Calculated properties

Hf4TaNb3N8 [Pm], W substituting for Hf (site 3 of 4), 1 in 8 | hybrid DFT (HSE06) | D(E) averaged from about 0.4 eV below to about 0.4 eV above EF: 0.180 states/eV per atom
tin telluride Sn2Te3 [R-3m] | DFT (LDA) | D(E) averaged from about 0.4 eV below to about 0.4 eV above EF: 0.490 states/eV per atom
Nb6WZn [I4/mmm], neutral Nb vacancy (8-fold site), 32-atom cell | hybrid DFT (HSE06) | D(E) averaged from about 0.4 eV below to about 0.4 eV above EF: 0.831 states/eV per atom
Ca-Pd-Au compound CaPd3Au [Imma] | DFT-PBEsol | D(E) averaged from about 0.4 eV below to about 0.4 eV above EF: 0.572 states/eV per atom